Formula  System  Theory  Remark  Forward energy barrier [eV]  Energy of the transition state relative to the final state [eV]  Reaction energy, ΔE [eV]
HfO2/SiO2 on Si(110)  Si dangling bond (backed by three Si, a centre of the Pb family) near the interface, 0.9 Å into the Si from interface 1, the upper (110) face of Si against SiO2, total charge 0, reaction: Si• + H2 → Si-H + H  RPBE  one path at one site in one model; the released atom ends up bonded, not free; the same calculation in HSE06 missed its lab check  1.45  1.10  0.35